Calculated properties

compound	symmetry	method	lowest direct quasiparticle bandgap at the evGW₀ level [eV]
MgZrN2 (magnesium zirconium nitride)	I41/amd	evGW0 from r2SCAN	1.73